EuCuGa3(100) surface (#107), 8.4 Å thin film
functional: HSE06 hybrid DFT
remark: not the ground state
work function: 3.91 eV

HfZr2(10-10) surface (#191), 8.6 Å thin film
functional: HSE12s+SOC
work function: 3.18 eV

Ti2Pd2Ag (P4/mbm), (100) surface, 11.1 Å film
functional: optB88-vdW
work function: 4.10 eV

FeCoPdNi(110) surface (#99), 5.4 Å thin film
functional: vdW-DF-C09
work function: 4.64 eV

ScAu5(010) surface (#12), 8.1 Å thin film
functional: HSE12
work function: 4.45 eV

PdNi2Ge2(010) surface (#6), 12.9 Å thin film
functional: r²SCAN+rVV10
work function: 4.82 eV

CrGeO4(110) surface (#109), 6.6 Å thin film
functional: r²SCAN+rVV10
work function: 7.07 eV

BaAg3In, (100) thin film, roughly 8 Å in thickness, outermost Ag sites occupied by Cu
functional: r2SCAN meta-GGA
work function: 3.29 eV

Hf5NbRu4(110) surface (#123), 9.1 Å thin film
functional: optB88-vdW
work function: 4.53 eV

ZrTi4 (I4/m), (001) surface, 8.3 Å film
functional: r2SCAN meta-GGA
work function: 3.95 eV

CaAuGa(001) surface (#12), 10.7 Å thin film
functional: r2SCAN meta-GGA
work function: 2.94 eV

Ni2AuCu(110) surface (#99), 3.8 Å thin film
functional: r2SCAN meta-GGA
remark: doubtful
work function: 5.00 eV

TiW2NbO8(010) surface (#44), 6.9 Å thin film
functional: TM
work function: 5.18 eV

La2Sb(100) surface (#139), 6.9 Å thin film
functional: WC
work function: 2.16 eV

YPd2Si2, (100) film, about 8 Å thick, with Au for the outermost Pd
functional: HSEsol
work function: 4.54 eV

Mg6MnGa2, (10-10) film, about 14 Å thick (on the ordered crystal's own axes), with Sn for the outermost Ga
functional: r2SCAN meta-GGA
work function: 3.95 eV

WInO4(001) surface (#14), 8.0 Å thin film
functional: r2SCAN meta-GGA
work function: 6.23 eV

VMoSi, (10-10) thin film, around 12 Å in thickness, indices relative to the ordered structure's axes, outermost V exchanged for Hf
functional: HSE06 hybrid DFT
work function: 4.58 eV

TaIr2Ga(100) surface (#139), 4.0 Å thin film
functional: DFT-LDA
work function: 5.13 eV

Sc3SiN, (100) thin film, around 9 Å in thickness, indices relative to the ordered structure's axes, outermost Sc exchanged for Lu
functional: HSE03+SOC
work function: 2.80 eV

O3-NaTiS2(11-20) surface, 13.9 Å thin film
functional: BEEF-vdW
work function: 3.90 eV

Sr2Ca6Ir(111) surface (#225), 19.5 Å thin film
functional: r2SCAN meta-GGA
work function: 2.75 eV

Zr2O, (010) thin film, roughly 8 Å in thickness, outermost Zr sites occupied by Hf
functional: HSE06 hybrid DFT
work function: 3.92 eV

Au2Cu3InSn6 (R-3), (11-20) surface, 11.2 Å film
functional: HSE06 hybrid DFT
work function: 4.26 eV

Fe4Co3 (R-3m), (0001) surface, 11.3 Å film
functional: r²SCAN+rVV10
work function: 4.05 eV

In6PSb5(100) surface (#12), 12.9 Å thin film
functional: DFT (PBEsol)
work function: 4.58 eV

Heusler ZrNi2Ga (Fm-3m), (110) surface, 10.7 Å film
functional: r2SCAN meta-GGA
work function: 3.89 eV

Pd7In3(010) surface (#12), 8.2 Å thin film
functional: HSE06 hybrid DFT
work function: 4.42 eV

Ag3Cu7(110) surface (#99), 7.7 Å thin film
functional: DFT (PBEsol)
work function: 4.58 eV

HfRu2Si2(100) surface (#139), 4.0 Å thin film
functional: WC
work function: 4.71 eV

PbS2, (010) film, about 10 Å thick, with Mn for the outermost Pb
functional: DFT-LDA
work function: 5.20 eV

Mg2TiAu3 (P4/mmm), (101) surface, 12.0 Å film
functional: DFT (PBEsol)
work function: 4.04 eV